Simulation summary

According to GFN1-xTB (tight binding), In3BAs4 (Pmm2) (remark: without LO-TO splitting) has a highest zone-center phonon frequency of 630 cm⁻¹. According to MACE-MPA-0 (machine-learned potential), RuCuAl4 intermetallic (R-3m) has a lowest optical phonon at the zone centre (negative if imaginary) of 88.34 cm⁻¹. According to PET-MAD-S 1.6 (machine-learned potential), zinc blende BeS ((110)-plane biaxial strain: +1%) has a lowest optical phonon at the zone centre (negative if imaginary) of 550.4 cm⁻¹. At the LAK level, CuCNSe (R3m) shows a computed smallest direct gap of 2.487 eV. According to HSE06+D3(BJ), As2Sb2SeSTe4 (P2/m) has a formation energy of -0.12 eV per atom. At the HISS level, Zn8SeTe7 (P-42m) shows a computed band gap of 2.62 eV. According to PET-OMat-S (machine-learned potential), PtNi3 (R-3m) (+1.5% shear strain between [1-100] and [0001]) has a lowest optical phonon at the zone centre (negative if imaginary) of 71.12 cm⁻¹. At the r2SCAN+D3(BJ) level, Hf2TiSe6 (R-3) (-3% biaxial strain in the (0001) plane) shows a volume of 23.0 Å³ per atom. According to PBEsol+DMFT, the silver copper oxide AgCuO2 (Pmmm) has a largest lasting moment of a d shell in the paramagnet of 0.385 μB, a largest instantaneous moment of a d shell of 0.844 μB and a mass enhancement of the quasiparticles of 1.931. At the PET-OMat-S (machine-learned potential) level, ordered Ta0.5Nb0.5W0.5Mo0.5 (F-43m) shows a bulk modulus of 225 GPa. According to HISS, FePd2Al3 intermetallic (P-3m1) (remark: not the ground state; doubtful) has a highest zone-centre vibration of the computed cell of 304.7 cm⁻¹ and an energy of mixing from FeAl and PdAl in the Pm-3m structure of -53.42 meV/atom. According to PET-MAD-S 1.6+D3(BJ) (machine-learned potential), SrOBr (C2/m) (remark: without LO-TO splitting) has a highest zone-center phonon frequency of 882 cm⁻¹. At the HSE06+D3(BJ) level, ordered In0.5Ga0.5S0.5Te0.5 (P-3m1) (-1.5% (0001) biaxial strain, out-of-plane dimension fixed) shows a computed smallest direct gap of 0.399 eV, an energy relative to the unstrained cell of 3.954 meV/atom and a mean in-plane stress, positive in tension of -1.648 GPa. At the HISS level, LiLuSTe (P3m1) shows an elastic constant C13 of 24.37 GPa, an elastic constant C33 of 65.13 GPa, an elastic constant C44 of 10.60 GPa, a Poisson's ratio (Hill average) of 0.308, a longitudinal speed of sound in a polycrystal of 3.553 km/s and a transverse speed of sound in a polycrystal of 1.871 km/s. At the PBEsol level, InGa2Al2As5 (Imm2) shows a volume of 23.8 Å³ per atom. At the r2SCAN level, ordered ZnSiP0.5As1.5 (C2) shows a shortest distance from P to its first shell of neighbours of 2.272 Å and a longest distance from P to its first shell of neighbours of 2.368 Å.